Computed values

NaLiTa2O6 (R3)
functional: MACE-MPA-0 (machine-learned potential)
single-crystal elastic constant C44: 65.38 GPa
Poisson's ratio from the Hill-averaged bulk and shear moduli: 0.222
longitudinal sound velocity v<sub>l</sub> (polycrystalline): 5.348 km/s
speed of sound (shear waves, polycrystal): 3.197 km/s
Debye temperature Θ<sub>D</sub> from the average sound velocity: 463.8 K

RhPt (P4/mmm), -1.6% (110) biaxial strain
functional: DFT-PBEsol
lattice parameter along the a axis: 2.725 Å
lattice parameter c: 3.781 Å
volumetric mass density: 17.63 g/cm³
average nearest-neighbor distance: 2.676 Å
minimum distance from Rh to its nearest neighbors: 2.676 Å
largest Rh–ligand distance in the first coordination shell: 2.725 Å

hcp Ag, +1.5% (0001) biaxial strain
functional: DFT-PBE
density of states N(E) averaged over approximately E<sub>F</sub> ± 0.2 eV: 0.295 states/eV per atom
average electron speed at the Fermi level: 13.11 10⁵ m/s
energy difference ΔE with respect to the unstrained lattice: 3.738 meV atom⁻¹
average in-plane stress (tensile positive): 2.219 GPa

B2 CuZr, +0.5% [110] uniaxial strain
functional: DFT-PBEsol
volumetric mass density: 7.657 g/cm³
average nearest-neighbor distance: 2.790 Å
minimum distance from Zr to its nearest neighbors: 2.790 Å
largest Zr–ligand distance in the first coordination shell: 2.797 Å
average transverse strain: -0.207 %
expt.: unstrained CuZr (amorphous, metallic glass): density = 7.33 g/cm³

LiScBiNbO6 (Pm)
functional: WC
remark: doubtful: it includes the strain energy of another functional's geometry
formation energy: -2.52 eV/atom

Ta<sub>2</sub>InC (P6<sub>3</sub>/mmc)
functional: PET-OMat-S (machine-learned potential)
mean atomic volume: 15.8 Å³ per atom

TiPb<sub>2</sub>TaO<sub>6</sub> (P4/mmm), at 12 gigapascals
functional: DFT-PBE
mean atomic volume: 12.4 Å³ per atom

NiPt (R-3m), +2% equibiaxial strain in (0001), other strain components zero
functional: DFT-PBE
average nearest-neighbor distance: 2.660 Å
minimum distance from Ni to its nearest neighbors: 2.660 Å
largest Ni–ligand distance in the first coordination shell: 2.768 Å

SbGaN<sub>2</sub> (P3m1)
functional: DFT-PBE
mean atomic volume: 17.0 Å³ per atom

CaPbTi<sub>2</sub>O<sub>6</sub> (P4/mmm)
functional: DFT-r2SCAN
calculated E<sub>gap</sub>: 2.37 eV

InAlPAs (P3m1), -0.8% biaxial strain in the (0001) plane
functional: GW (G0W0 from LDA)
calculated smallest direct gap: 0.864 eV

Pb<sub>2</sub>SeTe (R-3m), -1% (0001) biaxial strain
functional: DFT-PBEsol
lattice parameter along the a axis: 4.391 Å
lattice parameter c: 21.95 Å
volumetric mass density: 8.440 g/cm³
average nearest-neighbor distance: 3.093 Å
minimum distance from Pb to its nearest neighbors: 3.058 Å
largest Pb–ligand distance in the first coordination shell: 3.198 Å

HfZr<sub>2</sub>TiO<sub>8</sub> (I-42m), -1% (110) biaxial strain
functional: MACE-MPA-0 (machine-learned potential)
mean atomic volume: 11.3 Å³ per atom

RuGe<sub>2</sub> (Cmce), -1% (001) biaxial strain
functional: PET-MAD-S 1.6 (machine-learned potential)
mean atomic volume: 15.8 Å³ per atom

CrPtTe<sub>4</sub> (P2/m), at 8 gigapascals
functional: DFT-HSE06
calculated E<sub>gap</sub>: 0.00 eV

Zn<sub>4</sub>S<sub>2</sub>SeTe (P3m1)
functional: PET-OMat-S (machine-learned potential)
K<sub>0</sub>: 56 GPa